Simulation summary

According to r2SCAN ΔSCF on r2SCAN+rVV10 geometries, a C atom (bonded to 2 H and 2 C) of intact adsorbed EtCOOH on bare Ru(0001) (coverage 0.99 per nm²) (remark: its lab check passed, but had no case like this; the hole is probably overscreened in this small cell; a charge-transfer final state, so the main line may lie higher) has a BE(C 1s) relative to the Fermi edge with single-line experimental calibration of 285.90 eV.
According to HSE06 ΔSCF on r2SCAN+rVV10 geometries, a C atom (in C8H18MoN2; bonded to 3 H and C; one of 6 alike) of the adsorbed product of the step O-Mo(NtBu)2(NMe2)* + H → O-Mo(NtBu)2* + HNMe2 (earlier: Mo(NtBu)2(NMe2)2 binds at O-H and loses NMe2 as HNMe2) on α-cristobalite SiO<sub>2</sub>(101) surface with 4.9 single silanol groups per nm² (coverage 0.61 × 10¹⁴ cm⁻²) (remark: its lab check passed, but had no case like this; the product may have lower forms) has a BE(C 1s) relative to E<sub>vac</sub> of the surface prior to adsorption (single-line experimental calibration) of 290.07 eV.
At the HSE06 ΔSCF on r2SCAN+rVV10 geometries level, a C atom (in C8H25N4Sn; bonded to 3 H and N; one of 8 alike) of reacted Sn(NMe2)4 (turned into C8H25N4Sn (with H from the slab, on Hf and O)) on hydroxylated monoclinic HfO<sub>2</sub> (-111) facet with 2.3 terminal OH and 2.3 μ-OH groups per nm² (coverage 0.76 × 10¹⁴ cm⁻²) (remark: its lab check passed, but had no case like this; other products may be lower) shows a BE(C 1s) relative to E<sub>vac</sub> of the surface prior to adsorption (single-line experimental calibration) of 290.62 eV.
According to r2SCAN ΔSCF on r2SCAN+rVV10 geometries, a C atom (in C4CrO4; bonded to O and Cr; one of 3 alike) of reacted Cr(CO)6 (split into C4CrO4 (on Ir) and 2 × CO (on Ir)) on adsorbate-free Ir (111) facet (coverage 0.98 × 10¹⁴ cm⁻²) (remark: its lab check passed, but had no case like this; other products may be lower) has a BE(C 1s) relative to the Fermi edge with single-line experimental calibration of 285.31 eV.
According to HSE06 ΔSCF on r2SCAN+rVV10 geometries, a C atom (bonded to 3 H and C; one of 2 alike) of intact adsorbed AlMe2(OiPr) on clean (0001)-oriented α-Al<sub>2</sub>O<sub>3</sub> surface (coverage 0.73 × 10¹⁴ cm⁻²) (remark: its lab check passed, but had no case like this; at best metastable, as a reacted form is lower) has a BE(C 1s) relative to E<sub>vac</sub> of the surface prior to adsorption (single-line experimental calibration) of 290.04 eV.
At the r2SCAN ΔSCF on r2SCAN+rVV10 geometries level, a C atom (bonded to O, and to 2 Mo of the surface) of intact adsorbed CO on O(2×1)/Mo(110) with threefold-hollow adsorption at θ_O = 0.5 (coverage 0.89 × 10¹⁴ cm⁻²) shows a BE(C 1s) relative to the Fermi edge with single-line experimental calibration of 285.23 eV.
At the r2SCAN ΔSCF on r2SCAN+rVV10 geometries level, a C atom (bonded to 3 H and O; one of 4 alike) of intact adsorbed Ti(OMe)4 on bare Si(100), with buckled dimers (p(2×2)) (coverage 0.85 per nm²) (remark: its lab check passed, but had no case like this; less sure, as electrons probably drifted into a level that the hole pulls down) shows a BE(C 1s) relative to E<sub>vac</sub> of the surface prior to adsorption (single-line experimental calibration) of 291.88 eV.